{"compound": "gas-phase dissociative electron attachment e⁻ + Sb2 → Sb⁻ + Sb", "system": "parent molecule: diantimony", "method": "CCSD(T)//ωB97X-D3(BJ)", "remark": "not checked against measurements", "thermodynamic energy threshold E_thr at 0 K [eV]": 1.62}
{"compound": "polar dissociation of an isolated BiF5 molecule to BiF4⁺ and F⁻ by electron impact", "method": "r2SCAN-D4//ωB97X-D3(BJ)", "remark": "not checked against measurements", "thermodynamic energy threshold E_thr at 0 K [eV]": 10.61}
{"compound": "gas-phase electron-impact dissociative ionization Ba(OH)2 + e⁻ → OH⁺ + Ba(OH) + 2e⁻", "method": "ωB97M-V//ωB97X-D3(BJ)", "remark": "not checked against measurements", "thermodynamic energy threshold E_thr at 0 K [eV]": 17.56}
{"compound": "reaction Al(SH)2(g) + e⁻ → Al(SH)⁺(g) + SH⁻(g) + e⁻", "method": "ωB97M-V//ωB97X-D3(BJ)", "remark": "not checked against measurements", "thermodynamic energy threshold E_thr at 0 K [eV]": 8.42}
{"compound": "IrO2⁻ formation from gaseous IrO2I by electron-induced ion-pair dissociation with loss of I⁺", "method": "B2GP-PLYP-D3(BJ)//ωB97X-D3(BJ)", "remark": "not checked against measurements; includes a large, rough spin-orbit shift", "thermodynamic energy threshold E_thr at 0 K [eV]": 9.59}
{"compound": "the gas-phase ion-pair formation e⁻ + RuH2(PF3)3 → RuH(PF3)3⁺ + H⁻ + e⁻", "method": "PBE0-D3(BJ)//ωB97X-D3(BJ)", "remark": "not checked against measurements", "thermodynamic energy threshold E_thr at 0 K [eV]": 9.65}
{"compound": "gas-phase dissociative ionization e⁻ + Ge(OH)(dmap) → Ge(OH)⁺ + dmap + 2 e⁻", "system": "dmap: 1-dimethylamino-2-propoxo", "method": "ωB97M-V//ωB97X-D3(BJ)", "remark": "not checked against measurements", "thermodynamic energy threshold E_thr at 0 K [eV]": 11.22}
{"compound": "gas-phase ion-pair formation e⁻ + BH(OtBu) → B(OtBu)⁺ (as loosely held pieces) + H⁻ + e⁻", "method": "B2GP-PLYP-D3(BJ)//ωB97X-D3(BJ)", "remark": "not checked against measurements", "thermodynamic energy threshold E_thr at 0 K [eV]": 9.84}
{"compound": "gas-phase dissociative electron attachment e⁻ + TMDSO → CH3SiHOSiH(CH3)2⁻ + CH3", "system": "parent molecule: 1,1,3,3-tetramethyldisiloxane", "method": "B2GP-PLYP-D3(BJ)//ωB97X-D3(BJ)", "remark": "not checked against measurements", "thermodynamic energy threshold E_thr at 0 K [eV]": 2.83}
{"compound": "the gas-phase dissociative ionization e⁻ + ScCl3(OMe2) → ScCl3 + Me2O⁺ + 2 e⁻", "method": "ωB97M-V//ωB97X-D3(BJ)", "remark": "not checked against measurements", "thermodynamic energy threshold E_thr at 0 K [eV]": 11.23}
{"compound": "the gas-phase dissociative electron attachment e⁻ + SeH(tBu) → Se(tBu)⁻ + H", "method": "PBE0-D3(BJ)//ωB97X-D3(BJ)", "remark": "not checked against measurements", "thermodynamic energy threshold E_thr at 0 K [eV]": 1.33}
{"compound": "gas-phase ion-pair formation e⁻ + GeMe3Cl → GeMe2Cl⁺ + CH3⁻ + e⁻", "method": "r2SCAN-D4//ωB97X-D3(BJ)", "remark": "not checked against measurements", "thermodynamic energy threshold E_thr at 0 K [eV]": 10.26}